First-principles data

Q: What does DFT (PBEsol) give for MgCd2HgS4 (space group I-42m, No. 121)?
A: The lowest optical phonon frequency at Γ (imaginary shown as negative) is 42.12 cm^-1.

Q: What does r2SCAN meta-GGA give for InGaAl4P2As4 (space group Cm, No. 8) (lattice fixed to that of InGaAl4P2Sb4)?
A: The lowest optical phonon frequency at Γ (imaginary shown as negative) is 76.44 cm^-1.

Task: estimate the PET-OMAD-S (machine-learned potential) result for YRuZn (space group P-6m2, No. 187).
Answer: lowest optical phonon frequency at Γ (imaginary shown as negative) 103.6 cm^-1

Task: estimate the SevenNet-l3i5 (machine-learned potential) result for MgAg2SnSe4 (space group P-42m, No. 111) (lattice fixed to that of MgAg2SnS4).
Answer: lowest optical phonon frequency at Γ (imaginary shown as negative) -41.21 cm^-1

Task: estimate the PET-MAD-S 1.6 (machine-learned potential) result for MoAl3Cu2 (space group P4/mmm, No. 123).
Answer: lowest optical phonon frequency at Γ (imaginary shown as negative) 104.0 cm^-1

Q: What does DFT-LDA give for wurtzite magnesium telluride (uniaxial ε_[11-20] = -3%, ε_⊥ = 0)?
A: The lowest optical phonon frequency at Γ (imaginary shown as negative) is 31.78 cm^-1, the average high-frequency dielectric constant is 5.639 and the direction-averaged n(0) is 2.375.

Task: estimate the r2SCAN meta-GGA result for Ge3Si5 (space group R3m, No. 160) (ε_[0001] = -0.8%, uniaxial).
Answer: lowest optical phonon frequency at Γ (imaginary shown as negative) 63.93 cm^-1

Task: estimate the HSE06 hybrid DFT result for BaZnNiGa (space group R3m).
Answer: lowest optical phonon frequency at Γ (imaginary shown as negative) 50.98 cm^-1

Q: What does DFT (PBEsol) give for MoNi2 (space group Immm, No. 71) (lattice fixed to that of MoPt2)?
A: The lowest optical phonon frequency at Γ (imaginary shown as negative) is 100.2 cm^-1.

Task: estimate the PET-OMat-S (machine-learned potential) result for NaLi2SbBr6 (space group R-3, No. 148).
Answer: lowest optical phonon frequency at Γ (imaginary shown as negative) 46.84 cm^-1

Q: What does rVV10 give for HfWSSe3 (space group P3m1, No. 156)?
A: The lowest optical phonon frequency at Γ (imaginary shown as negative) is 18.49 cm^-1.

Q: What does rVV10 give for Sc2GeSb2Te7 (space group P-3m1, No. 164) (+2% (0001) biaxial strain, out-of-plane dimension fixed)?
A: The lowest optical phonon frequency at Γ (imaginary shown as negative) is -28.59 cm^-1.

Task: estimate the HSE06 hybrid DFT result for MgCdSeS (space group Pmm2) (-1.5% biaxial strain in the (001) plane).
Answer: lowest optical phonon frequency at Γ (imaginary shown as negative) 33.88 cm^-1

Q: What does HSE06 hybrid DFT give for RuPt (space group R-3m, No. 166)?
A: The lowest optical phonon frequency at Γ (imaginary shown as negative) is 60.21 cm^-1.

Task: estimate the SevenNet-0+D3(BJ) (machine-learned potential) result for HfSn3S3Se5 (space group P3m1, No. 156).
Answer: lowest optical phonon frequency at Γ (imaginary shown as negative) 12.54 cm^-1

Q: What does DFT (PBEsol) give for NiAs-type magnesium selenide (-0.75% (0001) biaxial strain)?
A: The lowest optical phonon frequency at Γ (imaginary shown as negative) is 127.2 cm^-1, the mean κ_lat (T = 300 K) is 5.555 W/mK, the lattice thermal conductivity perpendicular to the c axis at room temperature is 4.856 W/mK, the phonon thermal conductivity along the c-axis at room temperature is 6.955 W/mK and the average lattice thermal conductivity of the isotopically pure crystal at room temperature is 5.746 W/mK.

Task: estimate the SevenNet-0 (machine-learned potential) result for PdCd (space group Pnma, No. 62).
Answer: lowest optical phonon frequency at Γ (imaginary shown as negative) 53.60 cm^-1

Task: estimate the r2SCAN meta-GGA result for BaBO3 (space group P1, No. 1).
Answer: lowest optical phonon frequency at Γ (imaginary shown as negative) 50.65 cm^-1, average high-frequency dielectric constant 2.793 and direction-averaged n(0) 1.671

Task: estimate the SevenNet-l3i5 (machine-learned potential) result for MgSm2Y (space group P4mm, No. 99).
Answer: lowest optical phonon frequency at Γ (imaginary shown as negative) 53.64 cm^-1

Task: estimate the rVV10 result for Nb3S5Te (space group Cm, No. 8).
Answer: lowest optical phonon frequency at Γ (imaginary shown as negative) 107.6 cm^-1

Q: What does PET-MAD-S 1.6+D3(BJ) (machine-learned potential) give for Rb2ZrCl6 (space group R-3) (+2.4% biaxial strain in the (11-20) plane)?
A: The lowest optical phonon frequency at Γ (imaginary shown as negative) is 16.77 cm^-1.

Task: estimate the EAM (force field) result for L12 ZrPt3 (space group Pm-3m, No. 221) (+1.5% (001) biaxial strain).
Answer: lowest optical phonon frequency at Γ (imaginary shown as negative) 61.63 cm^-1

Task: estimate the PET-OMAD-S (machine-learned potential) result for SnPb2SiO8 (space group Cmmm, No. 65).
Answer: lowest optical phonon frequency at Γ (imaginary shown as negative) 60.36 cm^-1

Task: estimate the MACE-MPA-0+D3(BJ) (machine-learned potential) result for AgIn2S3I (space group Cm, No. 8).
Answer: lowest optical phonon frequency at Γ (imaginary shown as negative) 19.73 cm^-1

Task: estimate the DFT (PBEsol) result for MgCuZn2 (space group Cmmm, No. 65) (remark: doubtful: it relaxed to a cell whose proportions differ from the given one's by over 8%).
Answer: lowest optical phonon frequency at Γ (imaginary shown as negative) 109.1 cm^-1

Q: What does rev-vdW-DF2 give for Bi2Se2Te (space group Immm, No. 71)?
A: The lowest optical phonon frequency at Γ (imaginary shown as negative) is -37.01 cm^-1.

Task: estimate the rVV10 result for Ti5S2Se6Te2 (space group P3m1, No. 156).
Answer: lowest optical phonon frequency at Γ (imaginary shown as negative) 15.47 cm^-1

Q: What does HSE06 hybrid DFT give for BaMgAl3 (space group I-4m2, No. 119) (ε_[100] = +2%, uniaxial)?
A: The lowest optical phonon frequency at Γ (imaginary shown as negative) is 108.7 cm^-1.

Q: What does r2SCAN meta-GGA give for ScInGa2N4 (space group I-4)?
A: The lowest optical phonon frequency at Γ (imaginary shown as negative) is 163.0 cm^-1, the average high-frequency dielectric constant is 6.116, the direction-averaged n(0) is 2.473 and the birefringence n_∥ − n_⊥ relative to the optic axis is -0.037.

Task: estimate the PET-OMAD-S (machine-learned potential) result for SrAgIn2 (space group R3m, No. 160).
Answer: lowest optical phonon frequency at Γ (imaginary shown as negative) 63.77 cm^-1

Task: estimate the MACE-MPA-0 (machine-learned potential) result for MgScRh (space group P-62m, No. 189).
Answer: lowest optical phonon frequency at Γ (imaginary shown as negative) 65.94 cm^-1

Task: estimate the r2SCAN meta-GGA result for Sc6AlGaSi4 (space group C2/m, No. 12) (+1.6% (001) biaxial strain).
Answer: lowest optical phonon frequency at Γ (imaginary shown as negative) 81.12 cm^-1